## homogeneous gas reaction in which BCl3 and SiH(CH3)3 swap ligands to yield BHCl2 and SiCl(CH3)3
transition-state theory with Eckart tunneling on ωB97M-V//ωB97X-D3(BJ) results
remark: not checked against measurements
log₁₀[k∞(100 °C)/(cm³ molec⁻¹ s⁻¹)]: -22.7
log₁₀[k∞(200 °C)/(cm³ molec⁻¹ s⁻¹)]: -20.9
log₁₀[k∞(300 °C)/(cm³ molec⁻¹ s⁻¹)]: -19.7
log₁₀[k∞(400 °C)/(cm³ molec⁻¹ s⁻¹)]: -18.8

## silanol-terminated alpha-cristobalite SiO2 (101) surface, 4.9 OH nm⁻², all single silanols, etch step (*NH)2(*O)SiF + HF(g) + H2O(g) → (*NH)(*O)SiF2···*NH2 + H2O(g) (HF adding across the Si-N back bond, with H2O as the proton's relay; NH in place of two of the site's O neighbours), 1.63 nm² cell
transition-state theory on ωB97M-V//r2SCAN+rVV10 results
remark: r2SCAN+rVV10 missed its lab check on barriers
log10 k (k in s⁻¹) at 25 °C, starting from the adsorbed state: -3.5
log10 k (k in s⁻¹) at 250 °C, starting from the adsorbed state: 3.0
log10 k (k in s⁻¹) at 600 °C, starting from the adsorbed state: 6.4

## CaCu5-type SrCu5
RPBE + Boltzmann transport results
remark: the same calculation in r2SCAN missed its lab check
electrical resistivity due to phonon scattering at 373 K, current along a: 16.8 uOhm cm
ρc(373 K), phonon-limited: 7.54 uOhm cm
orientationally averaged phonon-limited resistivity at 373 K: 11.9 uOhm cm

## gas-phase abstraction reaction of IrF6 with SiH3 to give IrF5 and SiH3F
collision theory for hard spheres 5 Å across results
remark: not checked against measurements; no saddle was found, and the real rate may be far lower; one step's saddle wasn't found in DFT
log10 k∞ at 100 °C (upper limit, k∞ in cm³ molecule⁻¹ s⁻¹): -9.4
log10 k∞ at 200 °C (upper limit, k∞ in cm³ molecule⁻¹ s⁻¹): -9.3
log10 k∞ at 300 °C (upper limit, k∞ in cm³ molecule⁻¹ s⁻¹): -9.3
log10 k∞ at 400 °C (upper limit, k∞ in cm³ molecule⁻¹ s⁻¹): -9.3

## amorphous mixed oxide of indium, gallium and zinc in the atomic proportions 1:3:6, In atom (with a share of the trapped electrons; neighbours O at 2.09, 2.29, 2.37 and 2.52 Å; nearest metal Zn at 2.97 Å; 1.81 Å from the defect) at an O vacancy (charge 0; the missing O was bonded to 2 In, 1 Ga and 1 Zn; nearest metals Zn at 1.8 Å, In at 1.8 Å, Ga at 2.3 Å, In at 2.6 Å and Zn at 3.3 Å)
HSE06 on r2SCAN geometries results
remark: such values missed their lab check, which had only other elements; a learned potential made the glass; it may ionize in a larger cell
C_Q(¹¹⁵In): -361 MHz
asymmetry ηQ of the quadrupole coupling tensor: 0.39

## beta-gallia [C2/m], gallium-site tungsten, on the Ga site with 6 O neighbours at a mean 2.00 Å, net spin 1 μB at charge +2 and 2 μB at charge +1
DFT-HSE06 results
remark: the carrier changes its orbital on the way; such barriers missed their lab check, and real ones can be far lower
Eb (Marcus), electron capture, q = +2: 0.01 eV

## O-vacancy defect in an a-In-Ga-O film composition of In:Ga = 1:5 (atomic), 180-atom sample no. 6
HISS results
remark: a learned potential made the glass; not checked against measurements; corrected for the glass's own relaxation
energy separation EC − ET for the +2/0 transition between the lowest-energy sites of the two charge states: 0.57 eV

## Ca3Sn2O7 [Cmc21]
DFT (LDA) results
remark: not checked against measurements
static dielectric constant κ (at 0 K): 14.0

## Si(100)-(2×1), with one H on each dimer atom, band of the Si-H stretch of SiH bonded to three Si (4 modes per cell) at the reacting site before the step Si-H* + SiCl4 → Si-SiCl3* + HCl, 1.2 nm² cell
r2SCAN+rVV10 results
remark: not checked against measurements; this method's intensities are noisy on Si and Ge, and weak ones by twofold or more
IR intensity per cell with the field normal to the surface: 75 km/mol

## homonuclear pair of neutral antimony atoms in isolation, lowest electronic state found, head-on collision, by centre-of-mass energy
scalar-relativistic r2SCAN results
remark: not checked against measurements
closest-approach distance at 1 eV: 2.017 Å
closest-approach distance at 3 eV: 1.936 Å
closest-approach distance at 10 eV: 1.770 Å
closest-approach distance at 30 eV: 1.541 Å
closest-approach distance at 100 eV: 1.253 Å
closest-approach distance at 300 eV: 1.002 Å

## wurtzite AlN:Si with 6.25% cation-site substitution and 2.08% of cation sites vacant for charge compensation, (0001) film at -1% biaxial strain, one quasi-random Al44Si3N48 cell
HSE06 on r2SCAN+rVV10 geometries results
remark: this method missed its lab check
calculated bandgap energy (counting any defect levels): 4.08 eV

## non-crystalline TiO2 with 4.1 surface OH groups per square nanometer, reaction O-H* + HfCl4 → O-HfCl3* + HCl at a full inhibitor layer of butanethiol (bound by BuSH + OH* → C4H9S* + H2O; 2.7 per nm²), 1.46 nm² cell, gas at 10 Pa
transition-state theory on HSE06-D3(BJ)//r2SCAN+rVV10 results
remark: not checked against measurements; an unconfirmed saddle; one patch of a glass that a learned potential made; with estimated vibrations
Arrhenius activation energy of the reaction from the adsorbed state at 250 °C: 1.03 eV
log10 of the rate constant from the adsorbed state in s⁻¹ at 250 °C: 3.2
log10 of the back-reaction rate constant in s⁻¹ at 250 °C: 12.2
log10 of the reaction probability at 250 °C: 0.0

## single Cs atom on free-standing pristine h-BN monolayer, where it lands
r2SCAN+rVV10 results
net Bader charge of Cs: 0.19 e
atomic moment of cesium by Hirshfeld analysis: 0.73 μ_B
total magnetisation: 1 μ_B
minimum Cs–N separation: 3.69 Å
minimum Cs–B separation: 3.71 Å

## TaN (tantalum mononitride) [P-6m2], WC-type structure, under a constant hydrostatic tension of 2 GPa, in tension along [2-1-10], other stresses relaxed, stress and strain counted from the hydrostatic state
RPBE results
true tensile stress σ at ε = 30%: 55.2 GPa

## hydroxylated monoclinic ZrO2(-111) with 4.5 bridging OH nm⁻², reaction Mo(NMe2)4 → Mo(NMe2)3* + NMe2* (with further changes of bonds; Mo(NMe2)4 = tetrakis(dimethylamido)molybdenum), 1.33 nm² cell
r2SCAN+rVV10 results
remark: its electronic state is in doubt
Bader charge of the reacting Zr atom at the transition state: 2.67 e
Bader charge of the reacting O atom at the transition state: -1.30 e
Bader charge of the reacting Mo atom at the transition state: 1.90 e
Bader charge of the reacting N atom at the transition state: -1.20 e

## Br⁻ + SbBr2⁺ ion-pair channel of gas-phase SbBr3 under electron impact
B2GP-PLYP-D3(BJ)//ωB97X-D3(BJ) results
remark: not checked against measurements
reaction threshold energy from thermochemistry at 0 K: 7.56 eV

## Zr-substitutional Mn in freestanding ML 1T-ZrS2
DFT-HSE06 results
remark: a hybrid suits the metal reservoir poorly; not checked against measurements
formation energy when neutral (from α-Mn and hcp Zr): 3.89 eV

## amorphous mixed oxide of indium, gallium and zinc in the atomic proportions 3:1:2, In atom (bonded to 6 O; 3.63 Å from the defect) at interstitial H (charge -1; as H on metal; nearest metals Ga at 1.7 Å, In at 1.9 Å, Zn at 2.2 Å, Ga at 3.0 Å and In at 3.4 Å)
HSE06 on r2SCAN geometries results
remark: such values missed their lab check, which had only other elements; a learned potential made the glass; the structure isn't a minimum in HSE06; usually not the lowest form at this charge
C_Q(¹¹⁵In): 170 MHz

## isolated neutral Nb–Lu atom pair, lowest electronic state found, relative to the separate atoms
scalar-relativistic Hartree-Fock results
remark: not checked against measurements
energy relative to the separated atoms at R = 0.8 Å: 582.9 eV
energy relative to the separated atoms at R = 0.9 Å: 354.1 eV
energy relative to the separated atoms at R = 1 Å: 217.3 eV
energy relative to the separated atoms at R = 1.1 Å: 136.5 eV
energy relative to the separated atoms at R = 1.2 Å: 87.86 eV
energy relative to the separated atoms at R = 1.3 Å: 57.69 eV

## amorphous gallium zinc oxide (Ga:Zn = 1:5 in atomic ratio) with interstitial hydrogen
DD-PBE0 results
remark: a learned potential made the glass; the activation energy is too high, to judge by measurements
standard deviation over samples of the long-range migration barrier from the deepest site, charge +1: 0.19 eV

## the reaction Mo(CH3C(CH2)(CH3)N)((CH3)3CN)(N(CH3)2)2* → Mo((CH3)3CN)(N(CH3)2)2* + CH3C(CH2)(CH3)N* on Si-terminated Mo3Si(110)
harmonic transition-state theory on r2SCAN+rVV10//rev-vdW-DF2 results
remark: the same calculation in rev-vdW-DF2 missed its lab check on barriers
log10 of the rate constant of the forward reaction in s⁻¹ at 200 °C: -1.8
log10 of the rate constant of the forward reaction in s⁻¹ at 300 °C: 0.9
log10 of the rate constant of the forward reaction in s⁻¹ at 400 °C: 2.8
log10(k_rev/s⁻¹) at 300 °C, per site at unit coverages: -3.2

## Si DB with three C nearest neighbours near the interface of SiO2/4H-SiC, polar faces, 0.8 Å into the 4H-SiC from interface 1, the Si face, (0001), of 4H-SiC against SiO2, total charge 0, reaction: Si-H + NH3 → Si-NH2 + H2
r2SCAN + transition-state theory with a kT/h prefactor results
remark: one path at one site in one model; the bonds that change differ from those named; a higher saddle may be missing; not checked against measurements
log₁₀ of the forward reaction rate (s⁻¹) including zero-point energy at 125 °C: -10.8
log₁₀ of the forward reaction rate (s⁻¹) including zero-point energy at 400 °C: -0.9
decadic logarithm of the ZPVE-corrected rate constant of the reverse reaction in s⁻¹ at 125 °C: -11.7
decadic logarithm of the ZPVE-corrected rate constant of the reverse reaction in s⁻¹ at 400 °C: -1.4

## Sr/Hf co-substituted wurtzite GaN with cation-site fractions of 12.5% Sr and 12.5% Hf, stress-free, one quasi-random Ga36Sr6Hf6N48 cell, single domain
DFT-r2SCAN results
remark: the same calculation in r2SCAN+rVV10 missed its lab check
piezo coefficient d33: 5.4 pm/V
piezo coefficient d31: -2.6 pm/V
piezo coefficient d15: -4.1 pm/V
effective thin-film piezoelectric constant d33,f, clamped in plane, along c: 3.42 pm/V

## bare Ru(0001) surface, reaction Hf(NMe2)4 → C8H23HfN4* + H* (by C-H scission; Hf(NMe2)4 = tetrakis(dimethylamido)hafnium) at a full inhibitor layer of pyridine (bound by pyridine → pyridine*; 2.5 per nm²), 1.57 nm² cell
r2SCAN+rVV10 results
remark: an unconfirmed saddle; the inhibitors move aside, over an unknown barrier
length of the reacting C–H bond in the transition-state structure: 1.58 Å
length of the reacting H–Ru bond in the transition-state structure: 1.86 Å
length of the reacting C–Ru bond in the transition-state structure: 3.02 Å

## low-density a-InGaZnO4 (ρ = 5.24 g/cm³), O atom (bonded to 1 Ga and 2 Zn; 3.31 Å from the defect) at an O vacancy (charge +2; the missing O was bonded to 1 In and 2 Zn; nearest metals Zn at 2.2 Å, In at 2.4 Å, Zn at 3.0 Å, Ga at 3.1 Å and Ga at 3.2 Å)
LAK on r2SCAN geometries results
remark: such values missed their lab check; a learned potential made the glass
¹⁷O C_Q: 5.05 MHz

## bare Cu(111) surface, bis(cyclopentadienyl)cobalt adsorbed on a full inhibitor layer of acetylacetone (enol) (bound by Hacac → C5H7O2* + ½ H2; 2.7 per nm²), less one molecule per cell,, 1.48 nm² cell
rev-vdW-DF2//r2SCAN+rVV10 results
remark: not checked against measurements
molecular adsorption energy, E(surface + molecule) − E(surface) − E(molecule): -1.04 eV

## rutile cell of 16 TiO2 formula units in which 1 Al and 1 Ta occupy Ti sites, lowest arrangement found, stress-free, space group Fmmm, the ideal rutile cell's axes a ≤ b
PBEsol on r2SCAN+rVV10 geometries results
remark: this method missed its lab check
electronic dielectric constant along a: 6.96
ε∞ (E ∥ b): 6.96
ε∞ along c: 8.27

## amorphous In-Ga-Zn oxide (In:Ga:Zn = 4:2:3), In atom (neighbours O at 2.11, 2.16, 2.18 and 2.28 Å; nearest metal In at 3.16 Å; 3.2 Å from the defect) with the most spin in its sphere at an O vacancy (charge +1; the missing O was bonded to 2 In and 2 Zn; nearest metals In at 2.0 Å, Zn at 2.2 Å, Zn at 2.6 Å, In at 3.2 Å and In at 3.5 Å)
LAK on r2SCAN geometries results
remark: not checked against measurements; a learned potential made the glass; it may ionize in a larger cell; the isotropic part lacks core polarization; this form is never the stable one in HSE06
Fermi contact term for ¹¹⁵In: 3958 MHz
¹¹⁵In hyperfine coupling tensor principal component (smallest in magnitude): 3908 MHz
¹¹⁵In hyperfine coupling tensor principal component (intermediate in magnitude): 3924 MHz
¹¹⁵In hyperfine interaction along the principal axis of strongest coupling: 4042 MHz

## a free-standing (110) film of 9 cation layers cut from cubic (fluorite, Fm-3m) CeO2, bare
one-shot HSE06 on r2SCAN+rVV10 orbitals and geometries results
remark: not checked against measurements; the k-mesh can miss a band edge
ionisation energy I (mean of top and bottom faces): 5.67 eV

## LuSn2 [Cmcm], r2SCAN structure, axes c < a < b
DFT-r2SCAN results
Sharvin conductance per unit area through the (111) plane: 0.522 ×10¹⁵ S/m²

## pristine α-MoO3(010), ligand transfer O* + SF4 → O-SF3* + F*, which hands F to a top Mo atom (originally bonded to 6 O), 1.29 nm² cell
HSE06-D3(BJ)//r2SCAN+rVV10 results
remark: not checked against measurements; the slab may be too thin
adsorption energy of the reactant in the initial state, negative when bound: -0.26 eV
reaction energy from the separated reactants to the product: 0.57 eV
ΔE (separated reactants → product, best site): 0.27 eV

## rutile-structured TiO2 with 2 aluminum substituted for titanium and 1 missing oxygen atom per 16 formula units, lowest arrangement found, (110) film at +2% biaxial strain, space group Cm, the ideal rutile cell's axes a ≤ b, single domain at 0 K and fixed strain
DFT (LDA) results
remark: the same calculation in r2SCAN+rVV10 missed its lab check; the rutile cell can't hold a distortion that may lower it; for one orientation of the dopants; the cell is polar, so this may be a frozen ferroelectric's response; undoped rutile TiO2 comes out much too soft
average static permittivity ⟨εs⟩: 220
out-of-plane static dielectric constant: 48.3
static k-value in the a direction: 242
static permittivity εb: 242
static permittivity parallel to the c axis: 176